DFT results

Ru(0001) slab with an ordered (2×2) overlayer of O adatoms in threefold hcp positions (¼ monolayer), C atom (bonded to 3 F and C; one of 2 alike) of intact adsorbed hexafluoroacetylacetone (enol), coverage 0.99 per nm²
functional: r2SCAN+rVV10
minimum C–F bond length: 1.33 Å
length of the longest carbon–fluorine bond: 1.38 Å
d_C-C: 1.54 Å
perpendicular height above the outermost heavy atom of the adsorbate-free substrate: 1.8 Å

α-Al2O3 [R-3c], Cl on O's site next to interstitial H, charge +1, spin 1/2, about C1 symmetry, nucleus: Cl with 4 Al at 2.14 to 2.26 Å, part of the defect, 3.64 Å from the atom with the most spin
functional: DD-PBE0 on HSE06 geometries
remark: this charge is never the stable one
³⁵Cl quadrupole coupling constant: 13.6 MHz
Voronoi spin population of the atom: 0.000 electrons